Q: What does HSE06 give for CaPt3ZnAl (P2/m) (remark: without LO-TO splitting)?
A: The maximum zone-center phonon frequency (no LO-TO splitting) is 336 cm-1.

Task: estimate the PET-OMat-S+D3(BJ) (machine-learned potential) result for ordered Li3Sb0.5As0.5 (P4/mmm).
Answer: ΔH_mix relative to Li3Sb (Fm-3m) and Li3As (Fm-3m) 12.68 meV atom⁻¹

Task: estimate the PBEsol result for LiSrAs (P-6m2).
Answer: formation energy from the elements -1.0 eV per atom

Task: estimate the rSCAN result for Nb2MoZn (P4/mmm) (-1.5% uniaxial strain along [110]).
Answer: computed E_gap 0.0 eV

Q: What does PBEsol give for TiTa5Pt2 (P-4m2) (remark: without LO-TO splitting)?
A: The maximum zone-center phonon frequency (no LO-TO splitting) is 343 cm-1.

Task: estimate the PET-OMat-S (machine-learned potential) result for Mg3SSe2 (Immm).
Answer: average volume per atom 20 A^3/atom

Q: What does PET-OMat-S (machine-learned potential) give for In3Al2N4Sb (Imm2)?
A: The average volume per atom is 18 A^3/atom.

Q: What does r²SCAN+rVV10 give for Sc3Co6In2Ga (C2/m)?
A: The density of states within about 0.4 eV of the Fermi energy is 0.404 states/eV per atom.

Task: estimate the PBEsol result for Li4BaBi2 (R-3m).
Answer: orientationally averaged effective hole mass (harmonic average) 0.201 m₀, G_Hill 21.50 GPa, Young's modulus (Voigt–Reuss–Hill average) 51.36 GPa, elastic stiffness coefficient c11 66.10 GPa and elastic stiffness coefficient c12 11.53 GPa

Task: estimate the MACE-MPA-0 (machine-learned potential) result for C15 NbCo2 (Fd-3m) (+1% biaxial strain in the (001) plane).
Answer: total energy per atom referenced to zero strain 2.091 meV atom⁻¹ and average in-plane stress (tensile positive) 2.601 GPa

Task: estimate the WC result for V4GaGe (P4/mmm) (+2% biaxial strain in the (001) plane).
Answer: density of states within about 0.2 eV of the Fermi energy 0.861 states/eV per atom

Task: estimate the MACE-MPA-0 (machine-learned potential) result for Cr3MoRu2 (R-3m).
Answer: average volume per atom 13 A^3/atom